DFT results

- Pd-Cd-Ga compound Pd$_2$CdGa (space group P4/mmm): r2SCAN magnetic moment 0.00 μB/atom
- Ru-Be compound Ru$_3$Be (space group P4/mmm): r2SCAN magnetic moment 0.00 μB/atom